First-principles data

Within DFT (PBEsol), Cu$_{4}$CaSrO$_{4}$ in I$\bar{4}$m2 ([100]–[001] shear strain: +2.25%) is found to have an electron band mass of 0.26 m₀. LaNa$_{2}$SbSe$_{4}$ in P2/m was studied in WC, where its electron band mass equals 0.23 m₀. TiZrSnBaO$_{6}$ in P4mm was studied in r2SCAN meta-GGA (remark: doubtful), where its electron band mass equals 0.88 m₀. Within HSE06 hybrid DFT, PtSeO$_{4}$ in Cmcm (at 7.5 GPa) is found to have an electron band mass of 0.50 m₀. C$_{4}$H$_{8}$N$_{2}$S$_{2}$ in C2/c (at 2 GPa) was studied in HSE06+D3, where its electron band mass equals 1.18 m₀. TiCdTl$_{2}$S$_{4}$ in I$\bar{4}$2m was studied in GLLB-SC, where its electron band mass equals 0.37 m₀. Within BLYP+D3, C$_{3}$H$_{9}$ClSi in P2$_{1}$/m (at 1 GPa) is found to have an electron band mass of 0.57 m₀. RbKPb2P2 in P3m1 was studied in r2SCAN meta-GGA, where its electron band mass equals 0.19 m₀. Within GLLB-SC, Zn$_{5}$CdSe$_{4}$Te$_{2}$ in P31m (+1.6% biaxial (0001) strain at constant perpendicular cell length) is found to have an electron band mass of 0.10 m₀. Hg$_{3}$Mg$_{3}$Se$_{4}$Te$_{2}$ in P3m1 was studied in HSE06 hybrid DFT, where its electron band mass equals 0.08 m₀. HgPbS$_{2}$ in I$\bar{4}$2d was studied in r2SCAN meta-GGA, where its electron band mass equals 0.85 m₀. Within HSE06+D3, C$_{22}$H$_{24}$S$_{2}$ in P$\bar{1}$ (at 0.5 GPa) (remark: doubtful) is found to have an electron band mass of 3.78 m₀. Sn$_{2}$ZrBaO$_{6}$ in P4mm was studied in DFT (PBEsol), where its electron band mass equals 0.58 m₀. AlGaSTeSe in P1 was studied in r2SCAN meta-GGA, where its electron band mass equals 0.33 m₀. Within DFT (PBEsol), Pd$_{2}$TiZrSi$_{2}$ in R3m (+2.4% biaxial (11$\bar{2}$0) strain at constant perpendicular cell length) (remark: doubtful) is found to have an electron band mass of 0.98 m₀. Mg$_{3}$BeS$_{4}$ in I$\bar{4}$2m was studied in HSE03, where its electron band mass equals 0.43 m₀. Within r2SCAN meta-GGA, Ca$_{5}$B$_{3}$O$_{9}$F in Cm is found to have an electron band mass of 0.59 m₀. CdMnS2 in Cm (+0.5% biaxial strain in the (100) plane) was studied in SCAN, where its electron band mass equals 0.26 m₀. Zn$_{6}$CdSe$_{7}$ in R3m was studied in TASK, where its electron band mass equals 0.16 m₀. Within r2SCAN meta-GGA, HfO$_{2}$ in Pbcn is found to have an electron band mass of 1.00 m₀. Within TASK, MgSrS$_{2}$ in Pmmn is found to have an electron band mass of 0.50 m₀. Within r2SCAN meta-GGA, In$_{2}$Zn$_{3}$Se$_{6}$ in R3 (+1.5% strain applied along the [11$\bar{2}$0] axis) is found to have an electron band mass of 0.14 m₀. tetragonal perovskite ZrSrO$_{3}$ was studied in r2SCAN meta-GGA, where its electron band mass equals 0.68 m₀. Within MS0, Cs$_{4}$Au$_{2}$PBi in Amm2 is found to have an electron band mass of 0.53 m₀.